DFT results

1. AgPtLaCa (space group #38): r2SCAN meta-GGA reflectance (450 nm) 43 %, reflectance (550 nm) 43 %, reflectance (633 nm) 47 %, reflectance (650 nm) 48 %
2. Cr2Se3 (space group P-1): r2SCAN meta-GGA electrons per atom (filled shells, Cr 3d) 4.7, band centre from the Fermi level (filled shells, Cr 3d) -2.34 eV, electrons per atom (filled shells, Se 4p) 4.6, band centre from the Fermi level (filled shells, Se 4p) -3.10 eV